ZnInGaO4 in R3m, Li on Zn's site, ordered model, charge -1, no free-carrier scattering, averaged over directions by PBEsol (partly with r²SCAN force constants) + T-matrix and Boltzmann transport (remark: the same calculation in r2SCAN missed its lab check on dopants that give free carriers; the defect's scattering is probably a little low; the real, disordered material conducts heat much less well) → defect concentration at which κ_latt(300 K) is 10% below its defect-free value 1e+20 per cm³
amorphous Al2O3 with 7.2 OH per nm², reaction O-[C4H12NSi]* + HfCl4 → O-HfCl3* + [C4H12NSi]Cl at a full inhibitor layer of bis(dimethylamino)dimethylsilane (bound by SiMe2(NMe2)2 + H* → SiC4H12N* + C2H7N; 1.8 per nm²), less one molecule per cell,, 1.11 nm² cell, gas at 10 Pa by transition-state theory on optB88-vdW//r²SCAN+rVV10 (remark: not checked against measurements; an unconfirmed saddle; one patch of a glass that a learned potential made; the slab has a lower form; with estimated vibrations) → log10 k_fwd (k_fwd in s⁻¹, adsorbed reactant) at 250 °C -10.7
amorphous InGaZnO_x (In/Ga/Zn molar ratio 3/1/1), hydroxyl's O at interstitial H (charge +1) by r²SCAN with half a core hole (remark: such values missed their lab check; a learned potential made the glass; some sites include a lasting rearrangement of the glass) → mean O K-edge XAS centroid shift over 16 sites, relative to the same atom in the defect-free structure 1.44 eV, change in centroid energy of an atom's O K-edge absorption on introducing the defect, lowest of 16 sites 1.14 eV, defect-induced shift of the O K-edge XAS centroid for the same atom (highest of 16 sites) 1.77 eV, spread (1 s.d.) of the shift in the centre of gravity of the O K-edge absorption among 16 sites 0.19 eV
α-quartz SiO₂ in P3₂21, C atom occupying an O lattice site paired with a Ga atom occupying a Si lattice site (C_O–Ga_Si), charge 0, spin 1/2, about C1 symmetry, nucleus: Ga with 2 O at 1.75 to 1.77 Å and 1 C at 1.89 Å, part of the defect, 1.89 Å from the atom with the most spin by DD-PBE0 on HSE06 geometries → CQ(⁶⁹Ga) 118 MHz, Voronoi atomic spin population ρ 0.004 electrons
gaseous ZrCpCl3, 10 Pa in 100 Pa of N2 by unimolecular rate theory on ωB97M-V//PBE0-D3(BJ) (remark: this method missed its lab check on main-group rates) → lg(k_upper / s⁻¹) at 100 °C, one-step unimolecular decomposition, sum over channels -38.5, lg(k_upper / s⁻¹) at 200 °C, one-step unimolecular decomposition, sum over channels -26.3, lg(k_upper / s⁻¹) at 300 °C, one-step unimolecular decomposition, sum over channels -18.4, lg(k_upper / s⁻¹) at 400 °C, one-step unimolecular decomposition, sum over channels -12.9, T(k_tot,upper = 0.01 s⁻¹) for one-step unimolecular decomposition 755 °C
formation of the AsH(NCO)⁺/H⁻ ion pair in electron collisions with free AsH₂(NCO) molecules by B2GP-PLYP-D3(BJ)//ωB97X-D3(BJ) (remark: not checked against measurements) → reaction threshold energy from thermochemistry at 0 K 10.86 eV
clean (0001) surface of ruthenium, methoxo(methyl)bis(methylcyclopentadienyl)hafnium adsorbed on a full inhibitor layer of butylphosphonic acid (bound by BuPO3H2 → PC4H10O3* + ½ H2; 5.7 per nm²), less one molecule per cell,, 1.57 nm² supercell by transition-state theory on optB88-vdW//r²SCAN+rVV10 (remark: not checked against measurements; the reference layer relaxed to a lower form; with estimated vibrations) → kB T² d ln k_des/dT for molecular desorption at 250 °C 0.97 eV, base-10 logarithm of the rate constant for desorption of the intact molecule in s⁻¹ at 150 °C 7.1, base-10 logarithm of the rate constant for desorption of the intact molecule in s⁻¹ at 250 °C 9.4, base-10 logarithm of the rate constant for desorption of the intact molecule in s⁻¹ at 350 °C 10.9
Al-substituted m-phase Hf₀.₅Zr₀.₅O₂ (P21/c) with an Al cation fraction of 6.25% and a compensating O-vacancy fraction of 1.56%, in-plane cell vectors of the polar phase's (001) plane scaled by +3% biaxial strain, own orientation of lowest energy, one special quasi-random Hf₁₅Zr₁₅Al₂O₆₃ cell by r²SCAN+rVV10 → CN_eff(Al) 5.0, average bond length lav of Al 1.916 angstrom, CN_eff(Hf) 6.5, average bond length lav of Hf 2.125 angstrom, CN_eff(Zr) 6.4, average bond length lav of Zr 2.133 angstrom
additional aluminum atom in the amorphous Y₂O₃ matrix, most stable site in each amorphous cell, cell-averaged by r2SCAN (remark: not checked against measurements; a learned potential made the glass; charge or spin leaves the guest in some cells; a charge between them is left out, as it didn't stay on the guest) → (3+/1+) transition level above the valence band 3.42 eV
H-terminated Si(001)-(2×1) except at the reaction site, reaction Ge2H6(g) → GeH3* + GeH3* (dissociative adsorption; GeH3 goes to the Si atom and GeH3 to the As atom) at the two atoms of one dimer (bare Si and bare As), 2.36 nm² surface cell by transition-state theory on HSE06-D3(BJ)//r²SCAN+rVV10 (remark: r2SCAN+rVV10 missed its lab check on barriers) → log₁₀ of the rate of crossing the barrier from the gas, per free site, in s⁻¹, at p = 1 Torr and T = 400 °C 1.3, log₁₀ of the rate of crossing the barrier from the gas, per free site, in s⁻¹, at p = 1 Torr and T = 600 °C 1.5, log₁₀ of the rate of crossing the barrier from the gas, per free site, in s⁻¹, at p = 1 Torr and T = 800 °C 1.7, log₁₀ of the rate of crossing the barrier from the gas, per free site, in s⁻¹, at p = 1 Torr and T = 1000 °C 1.9, log10(k/s⁻¹) from the adsorbed state at 400 °C 7.7, log10(k/s⁻¹) from the adsorbed state at 600 °C 8.8
GaEt3 adsorbed on hydroxylated β-Ga2O3(010), with 5.8 terminal OH and 5.8 bridging OH per nm², molecularly adsorbed at 0.73 per nm² by r²SCAN+rVV10 → shortest Ga_ads–O_surf bond distance 2.12 angstrom, largest Ga-C bond length change upon adsorption 0.024 angstrom, largest C-H bond length change upon adsorption 0.010 angstrom
gaseous Ge(mmp)2, mmp: 1-methoxy-2-methyl-2-propoxo by ωB97M-V//PBE0-D3(BJ) → ground-state spin multiplicity 1